DFT results

crystal & symmetry & system & method & remark & result \\
\hline
Si2CGe & Cmm2 & neutral Ge vacancy (site 2 of 2), 32-atom cell & optB88-vdW & - & electronic DOS in a window of about ±0.4 eV centered on the Fermi energy 0.144 states/eV per atom \\
Sr4SnP & P4/mmm & (101) surface, 17.4 Å film & GGA-PBEsol & - & specific surface energy 0.44 J m⁻² \\
Ag4Al(110) surface & I4/m & slab thickness = 9.0 Å & LDA & doubtful & electronic DOS in a window of about ±0.2 eV centered on the Fermi energy 0.302 states/eV per atom \\
FeSeS(001) surface & P213 & slab thickness = 8.3 Å & r2SCAN+rVV10 & - & CBM depth below vacuum 4.34 eV \\
Na2Li2HfO4 & C2/m & (001) surface, 12.2 Å film & HSE06 & - & CBM depth below vacuum 0.88 eV \\
MgZnSSe & Cm & - & r2SCAN0 & - & calculated width of the largest electronic gap close to E_F 4.237 eV; calculated energy gap between occupied and unoccupied states 4.237 eV \\
Sn4Ge4SeSTe6 & Pm & - & LDA & - & calculated electronic band gap 0.19 eV \\
Ba3O2(110) surface & I41md & slab thickness = 8.2 Å & r²SCAN & - & specific surface energy 0.27 J m⁻² \\
Ba2In3Bi2 & C2/m & (100) surface, 17.3 Å film & HSE06 & doubtful: it includes the strain energy of another functional's geometry & specific surface energy 0.35 J m⁻² \\
Sc2RuPd & P4/mmm & (110) surface, 9.1 Å film & GGA-PBEsol & - & calculated electronic band gap 0.00 eV \\
Ti2NbRu3(101) surface & P4/mmm & slab thickness = 8.7 Å & HSE06 & - & workfunction 3.77 eV \\
MgZn7S4Se4 & P3m1 & Li_i (q = 0) defect, 48-site supercell, all Δμ = 0 relative to the elemental phases & r2SCAN+D3(BJ) & doubtful: it includes the strain energy of another functional's geometry & formation energy E_f 0.89 eV \\